Computed values

1. (111) face of bare aluminum, ordered monolayer of the thiol C10H5F17S (R-SH → RS* + ½ H2, R = 1H,1H,2H,2H-perfluorodecyl), 3.63 × 10¹⁴ molecules/cm², 1 per cell: optB88-vdW on rev-vdW-DF2 geometries (remark: this kind of calculation missed its lab check; such changes were mostly too negative; noisy by about 0.05 eV; a thicker slab binds a little more weakly) change in work function on coating 0.54 eV
2. (110) face of bare tantalum, ordered monolayer of the alkyne C14H26 (R-C≡CH → RCC* + ½ H2, R = dodecyl), 4.35 × 10¹⁴ molecules/cm², 1 per cell: r2SCAN+rVV10 on rev-vdW-DF2 geometries (remark: this kind of calculation missed its lab check; such changes were mostly too negative) change in work function on coating -1.06 eV
3. unmodified MgO (100) surface, ordered monolayer of the thiol C4H10S (R-SH → RS* + H*, R = butyl, H* on a surface anion), 4.55 × 10¹⁴ molecules/cm², 2 per cell: rev-vdW-DF2 (remark: this kind of calculation missed its lab check; such changes were mostly too negative; protons moved, so the layer isn't quite the equation's product) change in work function on coating (the step in the vacuum level, with no band bending) 0.63 eV
4. adsorbate-free rutile-type TiO₂(110), ordered monolayer of the alcohol C4H10O (R-OH → RO* + H*, R = butyl, H* on a surface anion), 5.23 × 10¹⁴ molecules/cm², 2 per cell: rev-vdW-DF2 (remark: this kind of calculation missed its lab check; sensitive to the slab's thickness; such changes were mostly too negative; not every molecule is bonded to the surface; protons moved, so the layer isn't quite the equation's product) change in work function on coating (the step in the vacuum level, with no band bending) -1.82 eV